Computed values

jadarite (NaLiHSiB3O8)
functional: r2SCANh
unit-cell parameter a: 6.731 Å
unit-cell parameter b: 13.775 Å
c: 7.657 Å
β: 124.17 deg